bare Cu(111) versus β-Si3N4(0001) with 6.0 OH and 6.0 NH per nm², initial uptake of methoxo(methyl)bis(methylcyclopentadienyl)hafnium with no inhibitor, precursor at 10 Pa / transition-state theory on rev-vdW-DF2//r2SCAN+rVV10 (no better than guessing on published processes) (remark: this method missed its lab check on sticking probabilities; first steps on ideal surfaces, not a film's selectivity; the limits are for a further step that takes 1 s or no time; the slab has a lower form; this approach missed its lab check on selectivity; uptake on Cu(111) may be too high; uptake on hydroxylated Si3N4 may be too low) / lower limit of log10 of the uptake rate on Cu(111) over that on hydroxylated Si3N4 (150 °C) -7.8 / lower limit of log10 of the uptake rate on Cu(111) over that on hydroxylated Si3N4 (250 °C) -6.7 / lower limit of log10 of the uptake rate on Cu(111) over that on hydroxylated Si3N4 (350 °C) -5.8 / upper limit of log10 of the uptake rate on Cu(111) over that on hydroxylated Si3N4 (150 °C) 0.5 / upper limit of log10 of the uptake rate on Cu(111) over that on hydroxylated Si3N4 (250 °C) 0.0 / upper limit of log10 of the uptake rate on Cu(111) over that on hydroxylated Si3N4 (350 °C) -0.2